r2SCAN+rVV10 run on layered hexagonal Al0.67Sc0.33N (flatness imposed) with an P content of 4.17% on the anion sublattice, stress-free, one quasi-random Al32Sc16P2N46 cell finished: effective coordination number of P = 4.9, mean bond length of P = 2.384 Å